transition-state theory on r²SCAN+rVV10 gives Mo(C6H6)2 adsorbed on a full inhibitor layer of (dimethylamino)trimethylsilane (bound by SiMe3(NMe2) + H* → SiC3H9* + C2H7N; 2.7 per nm²), less one molecule per cell, on amorphous Al2O3 with 7.2×10¹⁴ OH/cm² (1.11 nm² surface unit cell) (remark: not checked against measurements; a structure isn't fully relaxed; one patch of a glass that a learned potential made; the slab has a lower form; with estimated vibrations) an Ea(molecular desorption, 250 °C) in the Arrhenius rate law of 0.89 eV, a log10 of the pre-exponential factor for molecular desorption in s⁻¹ at 250 °C of 16.4, a log10 k_des (k_des in s⁻¹) for desorption of the intact molecule at 150 °C of 5.8, a log10 k_des (k_des in s⁻¹) for desorption of the intact molecule at 250 °C of 7.9 and a log10 k_des (k_des in s⁻¹) for desorption of the intact molecule at 350 °C of 9.2.
transition-state theory on HSE06-D3(BJ)//r²SCAN+rVV10 predicts that (cyclopentadienyl)tris(dimethylamido)hafnium adsorbed on amorphous SiO2 with 4.1×10¹⁴ OH/cm² (1.45 nm² surface unit cell) (remark: not checked against measurements; one patch of a glass that a learned potential made; the slab has a lower form) has an Ea(molecular desorption, 250 °C) in the Arrhenius rate law of 1.28 eV, a log10 k_des (k_des in s⁻¹) for desorption of the intact molecule at 150 °C of 5.4, a log10 k_des (k_des in s⁻¹) for desorption of the intact molecule at 250 °C of 8.3, a log10 k_des (k_des in s⁻¹) for desorption of the intact molecule at 350 °C of 10.3 and a log10 k_des (k_des in s⁻¹) for desorption of the intact molecule at 450 °C of 11.7.
transition-state theory on HSE06-D3(BJ)//r²SCAN+rVV10 predicts that tricarbonyl(cycloheptatriene)molybdenum adsorbed on a full inhibitor layer of acetic acid (bound by AcOH + NH2* → C2H3O2* + NH3; 4.3 per nm²), less one molecule per cell, on amorphous Si3N4 surface with 4.3 NH2 nm⁻² and 4.3 NH nm⁻² (1.16 nm² surface unit cell) (remark: not checked against measurements; one patch of a glass that a learned potential made; the slab has a lower form; with estimated vibrations) has an Ea(molecular desorption, 250 °C) in the Arrhenius rate law of 0.78 eV, a log10 k_des (k_des in s⁻¹) for desorption of the intact molecule at 150 °C of 8.6, a log10 k_des (k_des in s⁻¹) for desorption of the intact molecule at 250 °C of 10.4 and a log10 k_des (k_des in s⁻¹) for desorption of the intact molecule at 350 °C of 11.6.
transition-state theory on optB88-vdW//r²SCAN+rVV10 gives MoCl5 adsorbed on a full inhibitor layer of trimethylamine (bound by NMe3 → C3H8N* + ½ H2; 3.3 per nm²) on bare Mo(110) (1.54 nm² cell) (remark: not checked against measurements; the inhibitors move aside, over an unknown barrier; with estimated vibrations) an Ea(molecular desorption, 400 °C) in the Arrhenius rate law of 3.78 eV, a log10 k_des (k_des in s⁻¹) for desorption of the intact molecule at 250 °C of -18.4, a log10 k_des (k_des in s⁻¹) for desorption of the intact molecule at 400 °C of -10.3 and a log10 k_des (k_des in s⁻¹) for desorption of the intact molecule at 550 °C of -5.1.
transition-state theory on HSE06-D3(BJ)//r²SCAN+rVV10 gives (cyclopentadienyl)tris(dimethylamido)hafnium adsorbed on a full inhibitor layer of trichloro(propyl)silane (bound by Si(nPr)Cl3 + H* → SiC3H7Cl2* + HCl; 2.5 per nm²) on amorphous HfO2 with 6.7×10¹⁴ OH/cm² (1.19 nm² surface unit cell) (remark: not checked against measurements; one patch of a glass that a learned potential made; with estimated vibrations) an Ea(molecular desorption, 250 °C) in the Arrhenius rate law of 0.78 eV, a log10 k_des (k_des in s⁻¹) for desorption of the intact molecule at 150 °C of 9.8, a log10 k_des (k_des in s⁻¹) for desorption of the intact molecule at 250 °C of 11.6 and a log10 k_des (k_des in s⁻¹) for desorption of the intact molecule at 350 °C of 12.8.
transition-state theory on optB88-vdW//r²SCAN+rVV10 predicts that tricarbonyl(trimethylenemethane)ruthenium adsorbed on a full inhibitor layer of 3-hexyne (bound by hexyne + H* → C6H11*; 2.7 per nm²), less one molecule per cell, on amorphous MoO3 with 4.1 × 10¹⁴ OH/cm² (model of Mo native oxide) (1.46 nm² surface unit cell) (remark: not checked against measurements; one patch of a glass that a learned potential made; with estimated vibrations) has an Ea(molecular desorption, 250 °C) in the Arrhenius rate law of 0.94 eV, a log10 k_des (k_des in s⁻¹) for desorption of the intact molecule at 150 °C of 6.3, a log10 k_des (k_des in s⁻¹) for desorption of the intact molecule at 250 °C of 8.5 and a log10 k_des (k_des in s⁻¹) for desorption of the intact molecule at 350 °C of 9.9.
transition-state theory on r²SCAN+rVV10 predicts that bis(2,4-dimethylpentadienyl)ruthenium adsorbed on a full inhibitor layer of acetylacetone (enol) (bound by Hacac → C5H7O2* + ½ H2; 2.5 per nm²) on clean (0001) facet of Ru (1.57 nm² surface unit cell) (remark: not checked against measurements; with estimated vibrations) has an Ea(molecular desorption, 250 °C) in the Arrhenius rate law of 0.73 eV, a log10 of the pre-exponential factor for molecular desorption in s⁻¹ at 250 °C of 18.9, a log10 k_des (k_des in s⁻¹) for desorption of the intact molecule at 150 °C of 10.2, a log10 k_des (k_des in s⁻¹) for desorption of the intact molecule at 250 °C of 11.9 and a log10 k_des (k_des in s⁻¹) for desorption of the intact molecule at 350 °C of 13.0.
transition-state theory on rev-vdW-DF2//r²SCAN+rVV10 gives MoF6 adsorbed on a full inhibitor layer of 3-hexyne (bound by hexyne → C6H9* + ½ H2; 2.8 per nm²), less one molecule per cell, on clean TiN(100) surface (1.78 nm² surface unit cell) (remark: not checked against measurements; its electronic state is in doubt; with estimated vibrations) an Ea(molecular desorption, 400 °C) in the Arrhenius rate law of 3.93 eV, a log10 k_des (k_des in s⁻¹) for desorption of the intact molecule at 250 °C of -20.1, a log10 k_des (k_des in s⁻¹) for desorption of the intact molecule at 400 °C of -11.7 and a log10 k_des (k_des in s⁻¹) for desorption of the intact molecule at 550 °C of -6.3.
transition-state theory on optB88-vdW//r²SCAN+rVV10 gives H2O adsorbed on a full inhibitor layer of (dimethylamino)trimethylsilane (bound by SiMe3(NMe2) + H* → SiC3H9* + C2H7N; 3.9 per nm²) on amorphous Ta2O5 with 4.7×10¹⁴ OH/cm² (1.27 nm² surface unit cell) (remark: r2SCAN+rVV10 missed its lab check on layers' densities and losses; one patch of a glass that a learned potential made; the slab has a lower form) an Ea(molecular desorption, 250 °C) in the Arrhenius rate law of 0.63 eV, a log10 k_des (k_des in s⁻¹) for desorption of the intact molecule at 150 °C of 9.0, a log10 k_des (k_des in s⁻¹) for desorption of the intact molecule at 250 °C of 10.4, a log10 k_des (k_des in s⁻¹) for desorption of the intact molecule at 350 °C of 11.4 and a log10 k_des (k_des in s⁻¹) for desorption of the intact molecule at 450 °C of 12.0.
transition-state theory on optB88-vdW//r²SCAN+rVV10 predicts that pinacolborane adsorbed on clean (110) facet of W (1.13 nm² surface unit cell) (remark: not checked against measurements) has an Ea(molecular desorption, 250 °C) in the Arrhenius rate law of 1.80 eV, a log10 k_des (k_des in s⁻¹) for desorption of the intact molecule at 150 °C of -3.7, a log10 k_des (k_des in s⁻¹) for desorption of the intact molecule at 250 °C of 0.4, a log10 k_des (k_des in s⁻¹) for desorption of the intact molecule at 350 °C of 3.2 and a log10 k_des (k_des in s⁻¹) for desorption of the intact molecule at 450 °C of 5.1.
transition-state theory on r²SCAN+rVV10 predicts that RuO4 adsorbed on a full inhibitor layer of hexanethiol (bound by HexSH → C6H13S* + ½ H2; 6.1 per nm²), less one molecule per cell, on bare Cu(111) (1.48 nm² cell) (remark: not checked against measurements; with estimated vibrations) has an Ea(molecular desorption, 250 °C) in the Arrhenius rate law of 3.14 eV, a log10 of the pre-exponential factor for molecular desorption in s⁻¹ at 250 °C of 17.0, a log10 k_des (k_des in s⁻¹) for desorption of the intact molecule at 150 °C of -20.5, a log10 k_des (k_des in s⁻¹) for desorption of the intact molecule at 250 °C of -13.3 and a log10 k_des (k_des in s⁻¹) for desorption of the intact molecule at 350 °C of -8.4.
transition-state theory on rev-vdW-DF2//r²SCAN+rVV10 predicts that MoCl5 adsorbed on a full inhibitor layer of acetic acid (bound by AcOH + OH* → C2H3O2* + H2O; 4.5 per nm²) on m-ZrO2(-111) hydroxylated with 4.5 bridging OH nm⁻² (1.33 nm² surface unit cell) (remark: not checked against measurements; with estimated vibrations) has an Ea(molecular desorption, 400 °C) in the Arrhenius rate law of 0.46 eV, a log10 k_des (k_des in s⁻¹) for desorption of the intact molecule at 250 °C of 12.0 and a log10 k_des (k_des in s⁻¹) for desorption of the intact molecule at 400 °C of 13.1.
transition-state theory on rev-vdW-DF2//r²SCAN+rVV10 gives tetrakis(dimethylamido)molybdenum adsorbed on amorphous TiO2 with 4.1×10¹⁴ OH/cm² (1.46 nm² surface unit cell) (remark: not checked against measurements; an electron probably moves on adsorption; one patch of a glass that a learned potential made) an Ea(molecular desorption, 250 °C) in the Arrhenius rate law of 1.76 eV, a log10 k_des (k_des in s⁻¹) for desorption of the intact molecule at 150 °C of 0.9, a log10 k_des (k_des in s⁻¹) for desorption of the intact molecule at 250 °C of 4.9, a log10 k_des (k_des in s⁻¹) for desorption of the intact molecule at 350 °C of 7.6 and a log10 k_des (k_des in s⁻¹) for desorption of the intact molecule at 450 °C of 9.5.
transition-state theory on optB88-vdW//r²SCAN+rVV10 gives HfCl4 adsorbed on a full inhibitor layer of trimethoxy(propyl)silane (bound by Si(nPr)(OMe)3 → SiC6H15O3* + ½ H2; 1.8 per nm²) on clean (111) facet of Pt (1.67 nm² surface unit cell) (remark: not checked against measurements; with estimated vibrations) an Ea(molecular desorption, 250 °C) in the Arrhenius rate law of 1.26 eV, a log10 k_des (k_des in s⁻¹) for desorption of the intact molecule at 150 °C of 1.1, a log10 k_des (k_des in s⁻¹) for desorption of the intact molecule at 250 °C of 4.0 and a log10 k_des (k_des in s⁻¹) for desorption of the intact molecule at 350 °C of 5.9.
transition-state theory on ωB97M-V//r²SCAN+rVV10 predicts that tricarbonyl(trimethylenemethane)ruthenium adsorbed on amorphous WO3 slab with a surface OH density of 4.1 per nm², modeling the native oxide on tungsten (1.46 nm² surface unit cell) (remark: not checked against measurements; one patch of a glass that a learned potential made) has an Ea(molecular desorption, 250 °C) in the Arrhenius rate law of 0.63 eV, a log10 k_des (k_des in s⁻¹) for desorption of the intact molecule at 150 °C of 9.7, a log10 k_des (k_des in s⁻¹) for desorption of the intact molecule at 250 °C of 11.1, a log10 k_des (k_des in s⁻¹) for desorption of the intact molecule at 350 °C of 12.1 and a log10 k_des (k_des in s⁻¹) for desorption of the intact molecule at 450 °C of 12.7.